DFT results

formula & space group & method & remark & enthalpy of formation [eV per atom] \\
\hline
Mo₅Cr₃N₈ & P3m1 & DFT-HSE06 & - & -0.2 \\
Ni₆BSn₂ & Fm-3m & DFT-HSE06 & doubtful: it includes the strain energy of another functional's geometry & -0.2 \\